Simulation summary

When an O atom (bonded to 1 Ga and 3 Zn; 2.94 Å from the defect) at an O vacancy (charge +2; the missing O was bonded to 1 Ga and 3 Zn; nearest metals Zn at 2.2 Å, Zn at 2.4 Å, Zn at 2.8 Å, Ga at 2.9 Å and Ga at 3.1 Å) in gallium zinc oxide (amorphous, 1 Ga per 5 Zn) is calculated with DFT-r2SCAN (remark: such values missed their lab check; a learned potential made the glass; includes a lasting rearrangement of the glass), the ¹⁷O C_Q is 2.08 MHz and the EFG asymmetry parameter η is 0.71. When an O atom (bonded to 4 Zn; 2.69 Å from the defect) at an O vacancy with one H 2.6 Å away (charge -1; as H on metal; the missing O was bonded to 4 Zn; the metals nearest to the vacant site are Zn at 1.5 Å, Zn at 1.6 Å, Zn at 1.8 Å, Zn at 2.1 Å and Zn at 3.5 Å) in gallium zinc oxide (amorphous, 1 Ga per 2 Zn) is calculated with DFT-r2SCAN (remark: such values missed their lab check; a learned potential made the glass; metals trap two of the electrons, and in HSE06 such forms are almost never as stable as charge +1), the ¹⁷O C_Q is -3.14 MHz and the EFG asymmetry parameter η is 0.53. We ran LAK on r2SCAN geometries on an O atom (bonded to 1 In, 2 Ga and 1 Zn; 2.68 Å from the defect) at an O vacancy holding one H (charge +1; as H on metal; the missing O was bonded to 2 Ga; nearest metals Ga at 1.8 Å, Ga at 2.4 Å, Zn at 2.7 Å, Ga at 2.9 Å and Zn at 3.0 Å) in amorphous In-Ga-Zn-O (In:Ga:Zn = 1:4:1) (remark: such values missed their lab check; a learned potential made the glass) and found that its ¹⁷O C_Q is -2.44 MHz. We ran LAK on r2SCAN geometries on an O atom (bonded to 2 In and 1 Ga; to 2 In and 2 Ga without the defect; 1.67 Å from the defect) at interstitial H (charge -1; as a hydroxyl; nearest metals Ga at 2.4 Å, In at 2.5 Å, In at 2.6 Å, In at 2.6 Å and In at 2.9 Å) in indium gallium oxide (amorphous, 2 In per 1 Ga) (remark: such values missed their lab check; a learned potential made the glass; it may ionize in a larger cell; metals trap two of the electrons, and in HSE06 such forms are almost never as stable as charge +1) and found that its ¹⁷O C_Q is 2.90 MHz. We ran DFT-r2SCAN on an O atom (bonded to 3 Ga; to 2 Ga and 1 Zn without the defect; 2.29 Å from the defect) at an O vacancy holding two H (charge +2; as one H on metal and a hydroxyl; the missing O was bonded to 3 Ga; nearest metals Ga at 1.9 Å, Ga at 2.0 Å, Ga at 2.1 Å, Zn at 3.0 Å and Ga at 3.1 Å) in gallium zinc oxide (amorphous, 5 Ga per 1 Zn) (remark: such values missed their lab check; a learned potential made the glass) and found that its ¹⁷O C_Q is 7.24 MHz and its EFG asymmetry parameter η is 0.16. We ran r2SCAN with semicore states on an O atom (bonded to 2 In, 1 Ga and 1 Zn at 1.85 to 2.25 Å) in amorphous In-Ga-Zn-O (In:Ga:Zn = 3:1:1) (undefected host, quenched structure no. 8) (remark: such values missed their lab check; a learned potential made the glass) and found that its ¹⁷O C_Q is 2.65 MHz. We ran LAK on r2SCAN geometries on an O atom (bonded to 2 Ga and 1 Zn; 2.91 Å from the defect) at an O vacancy holding one H (charge -1; as H on metal; the missing O was bonded to 1 Ga and 3 Zn; nearest metals Zn at 1.5 Å, Ga at 1.7 Å, Zn at 2.0 Å, Zn at 2.3 Å and Ga at 3.5 Å) in amorphous In-Ga-Zn-O (In:Ga:Zn = 1:3:6) (remark: such values missed their lab check; a learned potential made the glass; metals trap two of the electrons, and in HSE06 such forms are almost never as stable as charge +1) and found that its ¹⁷O C_Q is 5.57 MHz. We ran LAK on r2SCAN geometries on an O atom (bonded to 2 In, 1 Ga and 1 Zn at 1.93 to 2.20 Å) in amorphous In-Ga-Zn oxide (In:Ga:Zn = 2:1:2) (defect-free, quenched sample 7) (remark: such values missed their lab check; a learned potential made the glass) and found that its ¹⁷O C_Q is -3.17 MHz. When an O atom (bonded to 2 In and 1 Ga; 2.54 Å from the defect) at an O vacancy with one H 2.4 Å away (charge -1; as H on metal; the missing O was bonded to 3 Ga; the metals nearest to the vacant site are Ga at 1.4 Å, Zn at 2.0 Å, Ga at 2.3 Å, Zn at 3.0 Å and Ga at 3.2 Å) in amorphous In-Ga-Zn oxide (In:Ga:Zn = 1:2:1) is calculated with HSE06 on r2SCAN geometries (remark: such values missed their lab check; a learned potential made the glass; metals trap two of the electrons, and in HSE06 such forms are almost never as stable as charge +1), the ¹⁷O C_Q is 5.59 MHz. We ran LAK on r2SCAN geometries on an O atom (bonded to 1 Ga and 2 Zn; 3.94 Å from the defect) at an O vacancy holding one H (charge -1; as H on metal; the missing O was bonded to 2 Ga and 1 Zn; nearest metals Zn at 1.7 Å, Ga at 1.9 Å, Zn at 2.5 Å, Zn at 3.0 Å and Ga at 3.1 Å) in gallium zinc oxide (amorphous, 1 Ga per 1 Zn) (remark: such values missed their lab check; a learned potential made the glass; metals trap two of the electrons; includes a lasting rearrangement of the glass) and found that its ¹⁷O C_Q is 4.31 MHz. We ran r2SCAN with semicore states on an O atom (bonded to 2 In and 1 Zn at 1.92 to 2.08 Å) in amorphous In-Ga-Zn oxide (In:Ga:Zn = 3:2:1) (defect-free, quenched sample 7) (remark: such values missed their lab check; a learned potential made the glass) and found that its ¹⁷O C_Q is 6.72 MHz. When an O atom (bonded to 1 Ga and 2 Zn at 1.84 to 1.96 Å) in gallium zinc oxide (amorphous, 2 Ga per 1 Zn) (undefected host, quenched structure no. 5) is calculated with LAK on r2SCAN geometries (remark: such values missed their lab check; a learned potential made the glass), the ¹⁷O C_Q is 3.51 MHz. When an O atom (bonded to 3 Ga; 2.87 Å from the defect) at interstitial H (charge -1; as H on metal; nearest metals Ga at 1.5 Å, Ga at 2.4 Å, Ga at 2.8 Å, Ga at 3.1 Å and Ga at 3.3 Å) in amorphous In-Ga-Zn-O (In:Ga:Zn = 2:3:1) is calculated with LAK on r2SCAN geometries (remark: such values missed their lab check; a learned potential made the glass; usually not the lowest form at this charge; includes a lasting rearrangement of the glass), the ¹⁷O C_Q is 5.33 MHz. We ran r2SCAN with semicore states on an O atom (bonded to 4 In at 2.12 to 2.40 Å) in indium zinc oxide (amorphous, 2 In per 1 Zn) (undefected host, quenched structure no. 4) (remark: such values missed their lab check; a learned potential made the glass; the sign means little, as η is near 1) and found that its ¹⁷O C_Q is 2.32 MHz. We ran LAK on r2SCAN geometries on an O atom (bonded to 1 In and 3 Ga; to 1 In and 2 Ga without the defect; 2.57 Å from the defect) at interstitial H (charge -1; as H on metal; nearest metals Ga at 1.5 Å, Ga at 2.3 Å, Ga at 2.9 Å, Ga at 3.3 Å and In at 3.4 Å) in amorphous In-Ga oxide (In:Ga = 1:5) (remark: such values missed their lab check; a learned potential made the glass; usually not the lowest form at this charge) and found that its ¹⁷O C_Q is 4.27 MHz. We ran DFT-r2SCAN on an O atom (bonded to 4 In; 2.95 Å from the defect) at an O vacancy holding one H (charge +1; as H on metal; the missing O was bonded to 3 In; nearest metals In at 2.0 Å, In at 2.3 Å, In at 2.3 Å, Zn at 3.0 Å and In at 3.4 Å) in indium zinc oxide (amorphous, 5 In per 1 Zn) (remark: such values missed their lab check; a learned potential made the glass) and found that its ¹⁷O C_Q is -2.35 MHz and its EFG asymmetry parameter η is 0.84. When an O atom (bonded to 4 In at 2.13 to 2.20 Å) in indium gallium oxide (amorphous, 3 In per 1 Ga) (undefected host, quenched structure no. 7) is calculated with r2SCAN with semicore states (remark: such values missed their lab check; a learned potential made the glass; the sign means little, as η is near 1), the ¹⁷O C_Q is 1.15 MHz. We ran DFT-r2SCAN on an O atom (bonded to 2 In and 2 Ga; 3.17 Å from the defect) at an O vacancy (charge 0; the missing O was bonded to 3 Ga; nearest metals Ga at 1.6 Å, Ga at 1.7 Å, Ga at 2.3 Å, Ga at 2.9 Å and Ga at 3.1 Å) in amorphous In-Ga oxide (In:Ga = 1:2) (remark: such values missed their lab check; a learned potential made the glass) and found that its ¹⁷O C_Q is 2.06 MHz and its EFG asymmetry parameter η is 0.73. We ran DFT-r2SCAN on an O atom (neighbours Ga at 1.85 Å (which has 4 O), Zn at 2.01 Å (2 O), In at 2.11 Å (5 O); 3.26 Å from the defect) at an O vacancy with one H 2.2 Å away (charge -1; as H on metal; the missing O was bonded to 1 Ga and 2 Zn; the metals nearest to the vacant site are Zn at 1.6 Å, Ga at 1.7 Å, Zn at 1.7 Å, Zn at 2.7 Å and Zn at 3.3 Å) in amorphous-phase InGaZnO4 (remark: such values missed their lab check; a learned potential made the glass; it may ionize in a larger cell; metals trap two of the electrons, and in HSE06 such forms are almost never as stable as charge +1) and found that its ¹⁷O C_Q is 5.82 MHz and its EFG asymmetry parameter η is 0.24. We ran DFT-r2SCAN on an O atom (bonded to 1 In and 2 Ga; 3.07 Å from the defect) at interstitial H (charge -1; as H on metal; nearest metals In at 1.7 Å, Ga at 2.7 Å, In at 2.8 Å, Ga at 2.8 Å and Ga at 3.4 Å) in indium gallium oxide (amorphous, 1 In per 1 Ga) (remark: such values missed their lab check; a learned potential made the glass; usually not the lowest form at this charge) and found that its ¹⁷O C_Q is 5.52 MHz and its EFG asymmetry parameter η is 0.40. We ran LAK on r2SCAN geometries on an O atom (bonded to 3 In and 1 Zn at 2.14 to 2.19 Å) in amorphous In-Ga-Zn-O (In:Ga:Zn = 5:1:3) (undefected host, quenched structure no. 6) (remark: such values missed their lab check; a learned potential made the glass) and found that its ¹⁷O C_Q is -2.57 MHz. When an O atom (bonded to 2 In and 2 Zn; 2.04 Å from the defect) at an O vacancy with one H 4.3 Å away (charge -1; as H on metal; the missing O was bonded to 2 In and 2 Zn; the metals nearest to the vacant site are In at 1.7 Å, Zn at 1.9 Å, Zn at 2.0 Å, Zn at 2.6 Å and Zn at 3.3 Å) in amorphous In-Ga-Zn-O (In:Ga:Zn = 1:1:2) is calculated with LAK on r2SCAN geometries (remark: such values missed their lab check; a learned potential made the glass; it may ionize in a larger cell; metals trap two of the electrons, and in HSE06 such forms are almost never as stable as charge +1; includes a lasting rearrangement of the glass), the ¹⁷O C_Q is 1.68 MHz. We ran HSE06 on r2SCAN geometries on an O atom (bonded to 4 Zn; 3.17 Å from the defect) at interstitial H (charge +1; as a hydroxyl; nearest metals Zn at 2.4 Å, Zn at 2.4 Å, Zn at 2.5 Å, Zn at 2.8 Å and Zn at 2.8 Å) in indium zinc oxide (amorphous, 1 In per 5 Zn) (remark: such values missed their lab check; a learned potential made the glass) and found that its ¹⁷O C_Q is 3.90 MHz. We ran LAK on r2SCAN geometries on an O atom (bonded to 2 In and 2 Zn; 3.24 Å from the defect) at an O vacancy holding one H (charge -1; as H on metal; the missing O was bonded to 4 Zn; nearest metals Zn at 1.7 Å, Zn at 1.7 Å, Zn at 1.9 Å, Zn at 2.3 Å and Zn at 3.2 Å) in amorphous In-Zn oxide (In:Zn = 1:2) (remark: such values missed their lab check; a learned potential made the glass; it may ionize in a larger cell; metals trap two of the electrons, and in HSE06 such forms are almost never as stable as charge +1) and found that its ¹⁷O C_Q is 2.97 MHz.